Calculated properties

compound	space group	system	functional	remark	result
aqueous cleavage of the Sb-O bond of Sb(OH)2-OSb(OH)2 (a cluster model of the native oxide of a III-V compound of Sb) by HF2⁻	-	extra explicit waters: 3, etchant: 1 M, mechanism: associative	LC-ωPBE-D3(BJ)/SMD//B3LYP-D4	this method missed its lab check; the change with temperature is unreliable	base-10 logarithm of the per-bond Eyring rate in s⁻¹ at 80 °C and an etchant concentration of 1 mol L⁻¹ 6.4
Si	Fd3̄m, cubic	Fe dopant on the Si lattice site at the Shockley partial with 90° between its line and Burgers vector, Burgers vector 1/6⟨112⟩, line along ⟨110⟩, glide plane (111), core structure: glide set, with the double-period reconstruction, one defect per 15.4 Å of line	dielectric-dependent r²SCAN hybrid on r²SCAN geometries	the same calculation in r2SCAN missed its lab check	segregation energy to the dislocation for charge state -1, sign chosen so that positive means attraction 0.92 eV
hafnon (HfSiO₄)	-	interstitial H, M_tot = 0 μ_B at q = +1, M_tot = 1 μ_B at q = 0	HISS	one charge is never the lowest (negative U); such values missed their lab check	vertical photoionisation energy for electron release from charge state 0 6.32 eV; vertical emission energy for radiative hole capture at charge state 0 1.89 eV; vertical valence-band-to-defect transition energy, initial charge +1 8.20 eV
reaction Al(iPr-amd)I2* → Al(iPr-amd)I* + I* on Al-terminated θ-CuAl2(001)	-	iPr-amd: N,N'-diisopropylacetamidinate	harmonic transition-state theory on RPBE//rev-vdW-DF2	-	log10 of the reverse rate constant in s⁻¹ at 300 °C, per site at unit coverages 5.8; log10 of the reactive sticking probability at 300 °C -19.3
clean (110) surface of tungsten	-	reaction HfCp(OMe)3 → Hf(C5H5)(OMe)2* + OMe* (HfCp(OMe)3 = (cyclopentadienyl)trimethoxohafnium) at a full inhibitor layer of acetylacetone (enol) (bound by Hacac → C5H7O2* + ½ H2; 2.7 per nm²), supercell area of 1.48 nm²	r²SCAN+rVV10	not checked against measurements	ETS relative to the separated reactants 1.69 eV; activation energy from the adsorbed state 2.36 eV; ETS(inhibited) − ETS(uninhibited), each at its best site 5.00 eV; ΔE_rxn (separated reactants → adsorbed products) 0.43 eV
the aqueous cleavage of the Ge-Si bond of GeH-Si at a corner of a ten-atom cage cut from silicon and capped with H, as on a (111) face, with Si elsewhere (a cluster model of SiGe) by water	-	3 further explicit waters, in pure water, direct path with no adduct	r²SCAN-D4/SMD//B3LYP-D4	this method missed its lab check; the change with temperature is unreliable; ωB97M-V's barriers for Ge and SiGe are far above those from measured etch rates	common logarithm of the transition-state theory (TST) rate per bond per second in pure water at 80 °C -16.5; common logarithm of the transition-state theory (TST) rate per bond per second in pure water at 160 °C -12.5
Al2Sc	Fd-3m	jump of one host Al atom into a neighboring Al vacancy, 2.67 Å jump with fractional vector 0, 0.25, 0.25	LAK + a wind-force scattering model	the same calculation in r2SCAN missed its lab check; its sign is often wrong in transition metals	electron-wind parameter K = ρZ_wind for I ∥ jump vector, counted negative when the wind drives the atom along the electron flow -191 μΩ·cm
H₂O adsorption on AlN(0001) covered by NH₂ on 0.75 and NH₃ on 0.25 of the top Al atoms	-	intact molecule, surface coverage 1.00 nm^-2	r²SCAN+rVV10	the slab has an unscreened polarization field	Q_Bader(adsorbate), net -0.05 e; adsorbate-induced shift of the vacuum level 0.15 eV